According to MGGAC, the (110) surface of SrCuTaS4 [P21/m] (9.2 Å film) has an ionization potential of 5.8 eV.
At the r²SCAN level, Al2BAs3 [Imm2] shows a V/N of 20 Å³ per atom.